Simulation summary

Task: estimate the r2SCAN-L result for Zr3S4Te2 (space group P-3m1, No. 164).
Answer: density of states within about 0.2 eV of the Fermi level 0.218 states/eV per atom

Q: What does MACE-MPA-0 (machine-learned potential) give for RhIn2 (space group Cmc2_1, No. 36)?
A: The formation energy is -0.29 eV per atom.